Simulation summary

TiNbO4 (I4_1md) by DFT (r2SCAN) => formation energy -3.0 eV/atom
Bi4S3Se3(110) (Pmc2_1), film thickness 7.8 Å by hybrid DFT (HSE06) => ionization energy 5.8 eV
Ga3AlN3P (R3m) by r2SCAN+SOC => formation energy -0.6 eV/atom
Mg2AuSn (P4/mmm), (110) surface, 9.2 Å film by hybrid DFT (HSE06) (remark: doubtful: it includes the strain energy of another functional's geometry) => surface energy 0.6 J/m2
portlandite CaH2O2, neutral missing hydrogen atom (VH), 70-atom supercell by DFT-PBEsol => net spin moment of the cell 1 μB, largest spin moment on one atom 0.789 μB
Ti4Ta4W3(110) (C2/m), film thickness 13.4 Å by DFT (r2SCAN) => surface energy 2.7 J/m2
TiMnO4 (P2/c), neutral Ti vacancy, 24-atom cell, from the pure elements by r2SCAN+rVV10 (remark: not the ground state) => formation energy 14.1 eV
LiLuF4(101) (I4_1/a), film thickness 9.2 Å by WC => electron affinity 1.4 eV
Ag5Cu2 (I4/mmm) by DFT-PBEsol => volume 15 Å³/atom
HfNb2C2 (C2/m), Y substituting for Hf, 1 in 7 by hybrid DFT (HSE06) => density of states within about 0.4 eV of the Fermi level 0.263 states/eV per atom
Ba2V2O7 (P-1), molybdenum incorporated on the vanadium sublattice (Mo(V)) (5-fold site), site fraction 1/8 by DSH (remark: doubtful) => theoretical widest gap near the Fermi level 4.048 eV
Sr3Mg2Au3Sn(010) (Amm2), film thickness 6.7 Å by DFT-PBEsol => work function 2.8 eV
SrAg2GeS4 (I222) by DFT-PBEsol => shear modulus (Hill average) 18.00 GPa, Young's modulus (Hill average) 48.31 GPa, Poisson's ratio (Hill average) 0.342, longitudinal speed of sound in a polycrystal 3.947 km/s, transverse speed of sound in a polycrystal 1.933 km/s
HfTaTi2Se8 (Cm), neutral missing selenium atom (VSe) (site 4 of 8), 36-atom supercell by r2SCAN+D3(BJ) => density of states within about 0.4 eV of the Fermi level 0.386 states/eV per atom
V8Mo3(110) (C2/m), film thickness 7.9 Å by DFT (r2SCAN) => work function 4.1 eV
Pt3Au2Cu4 (C2/m) by rev-vdW-DF2 (remark: doubtful: it includes the strain energy of another functional's geometry) => formation energy -0.1 eV/atom